Simulation summary

Task: estimate the CCSD(T)//ωB97X-D3(BJ) result for the gas-phase bond fission of TiOF2 yielding TiF2 + O (remark: not checked against measurements; some of this molecule's thresholds have a large triples correction).
Answer: D_0 7.01 eV

Q: What does B3LYP-D4/C-PCM give for Sc–O bond cleavage in Sc(OH)2(H2O)-OSc(OH)2(H2O) (a cluster model of Sc2O3) by H3PO4 in aqueous solution (3 extra explicit H2O, [etchant] = 1 M, incoming ligand coordinates to the metal first) (remark: this method missed its lab check; the metal has fewer neighbors than in many solids, so may react far more easily than its film; the metal may hold too few waters; ωB97M-V's barriers on metals are below measured ones; forms with a further bridge, which can be much lower, were left out)?
A: The free energy rise between the two structures that determine the ωB97M-V barrier (25 °C) is 50.4 kJ mol⁻¹.

Task: estimate the transition-state theory on rev-vdW-DF2//r2SCAN+rVV10 result for tetrakis(dimethylamido)hafnium adsorbed on a full inhibitor layer of butanethiol (bound by BuSH + OH* → C4H9S* + H2O; 5.2 per nm²) on amorphous InGaZnO4 with 6.9 OH per nm² (1.16 nm² cell) (remark: not checked against measurements; one patch of a glass that a learned potential made; the slab has a lower form; with estimated vibrations).
Answer: log10(k_des/s⁻¹) for molecular desorption at 150 °C 12.5

Q: What does r2SCAN give for a freestanding (001) thin film (t = 0.39 nm) of tungsten disilicide [I4/mmm] (slab of 3 atomic layers cleaved to leave Si 1.29 Å above the underlying W plane on each face) (remark: this method missed its lab check on elements' work functions)?
A: The work function is 4.57 eV.